{"compound": "Fe3Ge", "space_group": "Fm-3m", "system": "+1.2% uniaxial strain along [111]", "method": "GGA-PBEsol", "lowest zone-center optical phonon frequency (negative if imaginary) [cm-1]": 210.8}
{"compound": "monoclinic ordered Cs₀.₅Rb₀.₅H₂N", "space_group": "Pm, monoclinic", "method": "DD-r2SCANH", "calculated direct band gap [eV]": 5.237}